We ran HSE06 hybrid DFT on Sc on Hf's site next to interstitial H in monoclinic HfO2 in P21/c (charge -1, spin 1/2, about C1 symmetry, nucleus: Hf with 7 O at 2.09 to 2.24 Å and 1 H at 2.35 Å, with the most spin) (remark: this charge is never the stable one) and found that its net spin on the atom (in its Voronoi cell) is 0.191 electrons, its net s spin on the atom (in its PAW sphere) is 0.001 electrons, its net p spin on the atom (in its PAW sphere) is 0.002 electrons and its net d spin on the atom (in its PAW sphere) is 0.183 electrons.